DFT results

crystal; system; theory; remark; result
bare (100)-oriented TiN surface; one impact of a neutral 50 eV Ar atom, incident at 75° from the normal, on a line that passes 1.63 Å from N at the top and 1.45 Å from Ti 0.2 Å below the top, slab at 0 K; r2SCAN molecular dynamics; one trajectory, not a mean; "greatest depth of the Ar (below the host's highest atom, negative above it) -1.76 Å; closest approach of the projectile to any N atom 1.98 Å; closest approach of the projectile to any Ti atom 2.09 Å; greatest recoil energy of any of the slab's Ti atoms 0.63 eV; greatest recoil energy of any of the slab's N atoms 1.58 eV"
uncovered amorphous Al₂O₃ surface; one impact of a neutral 50 eV Ar atom, impacting along the normal, with in-plane distances of 0.83 Å from O (1.5 Å below the surface top) and 1.21 Å from Al (1.9 Å below the surface top), at 0 K; r2SCAN molecular dynamics; "one trajectory, not a mean; a learned potential made the glass"; "greatest depth of the Ar (below the host's highest atom, negative above it) 5.11 Å; closest approach of the projectile to any Al atom 1.62 Å; closest approach of the projectile to any O atom 1.54 Å; greatest recoil energy of any of the slab's Al atoms 7.17 eV; greatest recoil energy of any of the slab's O atoms 12.88 eV"
rearranged configuration of F- and NH-bearing amorphous Si₃N₄; one impact of a neutral 50 eV Ar atom, incident at 55° from the normal, on a line that passes 0.90 Å from H 0.7 Å above the top and 0.89 Å from N at the top, slab at 0 K; r2SCAN molecular dynamics; "one trajectory, not a mean; a learned potential made the glass"; "greatest depth of the Ar (below the host's highest atom, negative above it) 1.03 Å; closest approach of the projectile to any F atom 2.10 Å; closest approach of the projectile to any H atom 1.58 Å; closest approach of the projectile to any N atom 1.61 Å; closest approach of the projectile to any Si atom 1.86 Å; greatest recoil energy of any of the slab's Si atoms 2.70 eV"
Si(110) with a monolayer of H in on-top sites (one per top-layer Si); one impact of a neutral 25 eV Ar atom, 0° incidence (along the normal), aimed 0.1 Å from the top Si atom, passing an H 1.2 Å above the top at 0.91 Å and an Si at the top at 0.10 Å, slab temperature 0 K; r2SCAN molecular dynamics; one trajectory, not a mean; "greatest depth of the Ar (below the host's highest atom, negative above it) -0.91 Å; closest approach of the projectile to any H atom 1.93 Å; closest approach of the projectile to any Si atom 1.56 Å; greatest recoil energy of any of the slab's Si atoms 11.55 eV; greatest recoil energy of any of the slab's H atoms 1.72 eV"